Formula	Case	Method	Transition-state Co–H bond length for the bond being broken [Å]	ν$_{imag}$ of the transition state (magnitude, slab frozen) [1/cm]	net charge on the adsorbate at the saddle point (Bader partitioning) [e]	Zero-point vibrational energy correction to the forward reaction barrier [eV]
CoH(PF$_3$)$_4$* → Co(PF$_3$)$_4$* + H* on P-precovered Co/Si-terminated CoSi(100) (5.1 P/nm²)	1.56 nm² surface supercell	rev-vdW-DF2	2.19	527	-0.45	-0.13